At the r2SCAN level, the recoil ejection of O from the surface of fluorinated MgO(111), with 13.1 bridging F per nm² (O recoil perpendicular to and away from the surface, site 2.18 Å below the outermost atom, 6 O–Mg surface bonds, cell area 0.91 nm², 0 K) shows a pre-kick mean O-Mg bond length to the surface of 2.10 Å, a Bader charge on the kicked O atom before the kick of -1.66 e and a mean partial charge from Bader analysis on the magnesium attached to it before momentum transfer of 1.67 e.